Calculated properties

## AgCd2AlSe4 (I-42m), (001) surface, ending in half a plane of Cd over 2 Se, from the bulk band edges
r²SCAN+rVV10 results
electron affinity: 4.4 eV

## IrGa$_3$(100) surface (P4$_2$/mnm, tetragonal), outermost layer 2 Ga, subsurface 2 Ga and Ir, from the bulk band edges
HSE06 results
electron affinity: 4.3 eV

## Li$_4$Sr$_3$Si$_2$N$_6$(001) surface (C2/m, monoclinic), outermost layer a half layer of Sr, subsurface 2 Li, from the bulk band edges
HSE06 results
electron affinity: -0.8 eV

## AgAsSeO6 (P312), (10-10) surface, ending in AgO2 over As, from the bulk band edges
HSE06 results
electron affinity: 5.9 eV